Computed values

Calculations on trigonal ReSiTi (P31m) with GGA-PBEsol yield a lattice constant a of 6.757 Å and a cell length c of 3.207 Å.
Calculations on the (001) surface of TaNi2 (I4/mmm) (3.9 Å film) with GGA-PBEsol yield a work function of 5.0 eV.
With r²SCAN, we obtain for orthorhombic Ag9AuBiIn (Amm2) (remark: doubtful: the cell and its end members may not have kept one structure) a ΔH_mix relative to AuAg9In2 (Cmmm) and AuAg9Bi2 (Cmmm) of 3.218 meV atom⁻¹.
With GGA-PBEsol, we obtain for cubic HgLi8Na4Pb3 (Pm-3m) (remark: doubtful) a ΔH_mix relative to Li2NaPb (Fm-3m) and Li2NaHg (Fm-3m) of -5.171 meV atom⁻¹.
Calculations on monoclinic ordered SnS1.5Se0.5 (C2/m) with PET-OMAD-S+D3(BJ) (machine-learned potential) yield an E_form of -0.5 eV atom⁻¹.
With PBE0@PBE, we obtain for triclinic Se2Te (P1) a calculated Eg of 1.7 eV.
Calculations on the (11-20) hexagonal FeNi surface (P-6m2) (6.3 Å film) with GGA-PBE yield a ⟨dNN⟩ of 2.442 Å, an extent of the slab's atomic coordinates along the surface normal of 4.967 Å and a shortest interatomic contact of 2.433 Å.
Calculations on the (100) tetragonal CdS2SeZn2 surface (I-4m2) (5.9 Å film) with GGA-PBEsol yield a surface energy per unit area of 0.5 J m-2.
With LDA, we obtain for a nanosheet of trigonal SSeZr (P3m1) (3 layers) (remark: doubtful) an electron affinity χ of 5.5 eV.
With GGA-PBEsol, we obtain for trigonal ordered LiBr0.5I0.5 (P3m1) a lattice constant a of 4.343 Å and a cell length c of 6.961 Å.
With LDA, we obtain for trigonal Ga2InP3 (P3m1) a calculated widest gap in the density of states around EF of 0.799 eV and a calculated energy gap between occupied and unoccupied states of 0.799 eV.
Calculations on O(F) in trigonal Cs2F6Ti (P-3m1) (8.33% O) with HSE yield a calculated energy gap between occupied and unoccupied states of 3.421 eV, a total spin moment ms of the cell of 1 μ_B and a max. atomic spin moment ms of 0.755 μ_B.
Measurements on Au (Fm-3m) find a work function of 5.1 eV (approximate). Calculations on the (311) cubic Au surface (Fm-3m) (8.6 Å film) with GGA-PBE yield a work function of 5.1 eV.
With LDA, we obtain for monoclinic ordered Mg0.5Cd0.5Cl2 (C2/m) a calculated Eg of 3.6 eV.
Calculations on a nanosheet of ClFeI3Mg with r²SCAN yield a max. atomic spin moment ms of 3.525 μ_B.
With SevenNet-l3i5 (machine-learned potential), we obtain for the (110) 3C-CSi surface (7.7 Å film, hydrogen-capped) a surface energy γ relative to the bulk crystal and gas-phase H2 of -0.155 J m-2.
With HSE06@PBE, we obtain for the (11-20) rhombohedral NaO2Y surface (R-3m) (6.8 Å film) an E_vac − E_VBM of 5.5 eV.
With GGA-PBEsol, we obtain for a (111) film of Co (about 10 Å thick, with Pt for the outermost Co) a ⟨dNN⟩ of 2.435 Å, a height difference Δz between the highest and lowest atoms of 8.441 Å and a substituent–host NN distance in the slab of 2.655 Å.
With PET-MAD-S 1.6+D3(BJ) (machine-learned potential), we obtain for Bi4Sb2Te9 (Cm) an atomic volume of 34 Å^3/atom.
Calculations on the (10-10) trigonal GaLiS2 surface (P-3m1) (12.2 Å film) with HSE06@PBE yield an electron affinity χ of 4.5 eV.
With PET-OMat-S (machine-learned potential), we obtain for the (110) cubic AlMoTi2 surface (Fm-3m) (6.7 Å film) a surface energy per unit area of 2.0 J m-2.
With r²SCAN+rVV10, we obtain for the (010) orthorhombic Mo2NbTi surface (Imm2) (6.6 Å film) a near-Fermi-level density of states (DOS, window half-width ≈ 0.2 eV) of 1.224 states/eV per atom.
With GGA-PBEsol, we obtain for neutral Cu(i) in monoclinic ordered Ge0.25Si0.75O2 (C2) (24-atom cell) a total spin moment ms of the cell of 1 μ_B and a max. atomic spin moment ms of 0.293 μ_B.
Calculations on monoclinic GeHf5N8 (Pm) with HSE06@PBE yield a calculated widest gap in the density of states around EF of 2.444 eV and a calculated energy gap between occupied and unoccupied states of 2.444 eV.
Calculations on the (100) orthorhombic NbO5Ta surface (Pmn2_1) (5.7 Å film) with GGA-PBEsol yield an electron affinity χ of 3.8 eV.
Calculations on a neutral O vacancy (next to 2 Ti) in tetragonal PbTiO3 (P4mm) (30-atom cell) with GGA-PBEsol yield a calculated widest gap in the density of states around EF of 0.953 eV and a calculated energy gap between occupied and unoccupied states of 0.181 eV.
With GGA-PBEsol, we obtain for monoclinic Cd2PbSeTe2 (Cm) an atomic volume of 32 Å^3/atom.
With GGA-PBEsol, we obtain for monoclinic AlAs3Ga2 (Cm) (under -1% of biaxial strain in the (001) plane) a calculated widest gap in the density of states around EF of 0.915 eV and a calculated energy gap between occupied and unoccupied states of 0.915 eV.
With SevenNet-l3i5 (machine-learned potential), we obtain for the (001) fcc Ir surface (Fm-3m) (21.1 Å film) a surface energy per unit area of 2.7 J m-2.
Calculations on neutral V(N) (site 1 of 2) in hexagonal BN (P-6m2) (36-atom cell) with r²SCAN+rVV10 yield a total spin moment ms of the cell of 1 μ_B and a max. atomic spin moment ms of 0.103 μ_B.
With r²SCAN, we obtain for neutral Si(i) in monoclinic IrPdSi4Ti2 (Pm) (32-atom cell, from the pure elements) a formation enthalpy of 1.4 eV.
With PET-OMat-S (machine-learned potential), we obtain for the (100) tetragonal O3W surface (P4/ncc) (7.9 Å film) a surface energy per unit area of 0.9 J m-2.